compound, space group, method, result
Mg₄PoSe₃, "Pmn2₁, no. 31", r2SCAN+rVV10, minimum swap energy ΔE_swap over pairs of unlike atoms 5.40 eV
(001)-oriented PtSe₂Zn surface, "P4₂/mmc, no. 131", the study of adsorption in HSE06+D4 (starting from r2SCAN+rVV10's structures), oxygen adsorption energy E_ads at the HSE06-D4 level 2.20 eV; sulfur adsorption energy E_ads at the HSE06-D4 level 0.55 eV; oxygen adsorption energy minus sulfur adsorption energy using HSE06 with the D4 dispersion correction 1.65 eV
AuO₃₂Sr₁₆TaTi₆, "P4/mmm, no. 123", DFT-r2SCAN, G-modulus 69 GPa; elastic modulus (E) 177 GPa
(221)-oriented Hf₂Si₂Ti surface, "P4/mbm, no. 127", DFT-r2SCAN, WF 4.02 eV